Computed values

formula	case	functional	remark	result
a-HfO₂ (6.7 OH/nm²)	reaction O-[C4H12NSi]* + HfI4 → O-HfI3* + [C4H12NSi]I at a full inhibitor layer of bis(dimethylamino)dimethylsilane (bound by SiMe2(NMe2)2 + H* → SiC4H12N* + C2H7N; 1.7 per nm²), 1.19 nm² of surface per supercell	rev-vdW-DF2//r2SCAN+rVV10	not checked against measurements; one patch of a glass that a learned potential made	ΔEr for forming the adsorbed products from the non-interacting reactants -0.10 eV; reaction energy including product desorption, relative to the separated reactants 0.01 eV
Mo(cyclo[C(CHCH3)CHCHCHCHCH])(PhEt) adsorbed on Mo(321)	PhEt: ethylbenzene	rev-vdW-DF2	close to its periodic image, so may depend on the cell's size	net charge of the adsorbed species by Bader analysis -1.96 e; change in work function due to adsorption of one adsorbate per 1.67 nm² -0.94 eV; highest harmonic vibrational frequency of the adsorbate 3088 cm⁻¹